Within MACE-MPA-0 (machine-learned potential), WC-type zirconium monotelluride (-0.75% (0001) biaxial strain) (remark: without LO-TO splitting) is found to have an ω_max(Γ) of 195 cm⁻¹.